compound, functional, remark, result
"a-SiO2/largely crystalline HfO2 with a layer of (P,Ge)Ox, P:Ge = 75:25", DFT-r2SCAN, a learned potential made the glass, extra thickness 3.630 Å; energy per cation with respect to the bulk crystalline oxide -0.499 eV
SiO2(amorphous)/HfO2(largely crystalline) with a layer of PoO_x, DFT-r2SCAN, a learned potential made the glass, extra thickness 3.135 Å
"a-SiO2/largely crystalline HfO2 with a layer of (Al,Po)Ox, Al:Po = 75:25", DFT-r2SCAN, a learned potential made the glass, extra thickness 2.230 Å; energy per cation with respect to the bulk crystalline oxide 0.273 eV
SiO2(amorphous)/HfO2(largely crystalline) with a layer of BeO_x, DFT-r2SCAN, a learned potential made the glass, extra thickness 1.137 Å; energy per cation with respect to the bulk crystalline oxide 0.498 eV
"a-SiO2/largely crystalline HfO2 with a layer of (P,Y)Ox, P:Y = 75:25", DFT-r2SCAN, a learned potential made the glass, extra thickness 3.579 Å